{"formula": "Ta₂Ti₃C₅", "sg": "R3̄m, No. 166", "xc": "HSE06 hybrid DFT", "electronic DOS in a window of about ±0.4 eV centered on the Fermi energy [states/eV per atom]": 0.198}